At the r2SCAN level, Cr substituting for Sn in stannite Cu2CdSnSe4 in I-42m (1 in 4) shows a net spin magnetization integrated over the cell of 2 Bohr magnetons and a maximum spin magnetic moment on a single atom of 2.814 Bohr magnetons. According to HSE06, the (11-20) surface of rhombohedral InCuAgAu2 in R3m (4.5-Å-thick slab) has an electron work function of 4.6 eV.